DFT results

With HSE06, we obtain for Ti on Ga's site with added H near the interface of amorphous Al2O3 on amorphous InGa3Zn2O8 (2.2 Å into the amorphous InGa3Zn2O8 from interface 1) (remark: one site in one model) a total spin moment in charge state +2 of 0.00 μB.

With HSE06, we obtain for Na_Sn defect in a free-standing 1T-SnS2 monolayer (remark: the same atoms are lower as another defect; such sites, shapes and spins missed their lab check) a net spin polarization N_↑ − N_↓ in the 0 charge state of 1 μB, a d_NN(Na–S), q = 0 of 2.66 Å, a Na Bader charge, charge state 0 of 0.84 e, a net spin polarization N_↑ − N_↓ in the -1 charge state of 0.0 μB, a d_NN(Na–S), q = -1 of 2.71 Å and a Na Bader charge, charge state -1 of 0.84 e.

With HSE06, we obtain for Ti adatom on free-standing monolayer GaS (remark: such sites, shapes and spins missed their lab check) a net spin polarization N_↑ − N_↓ in the +2 charge state of 2 μB, a d_NN(Ti–S), q = +2 of 2.48 Å, a z(Ti) − z(outer atomic plane), charge state q = +2 of 1.42 Å, a Ti Bader charge, charge state +2 of 1.44 e, a net spin polarization N_↑ − N_↓ in the +1 charge state of 3 μB and a d_NN(Ti–S), q = +1 of 2.54 Å.

Calculations on O_i point defect near the SiO2-on-Si3N4 interface (on the a-Si3N4 side, 2.4 Å from interface 1, bonds to Si: 2 at charge 0, 2 at charge -2) with HSE06 (remark: one site in one model) yield a total spin moment in charge state -2 of 0.00 μB, a nearest-neighbour distance of the O atom (O–Si), q = -2 of 1.609 Å and a Q(O) from IAO analysis, charge state -2 of -0.93 e.